Calculated properties

Tb₃HfS₆ (P2₁/m) / r²SCAN+rVV10 (remark: 4f moments left out; the magnetic order is undecided) / largest local moment 0.14 μB / magnetisation μ0M 0.02 T / modulus of the electron spin polarization P(EF) 37 % / energy gain of the FM state over the most stable alternative spin configuration 3 meV per magnetic atom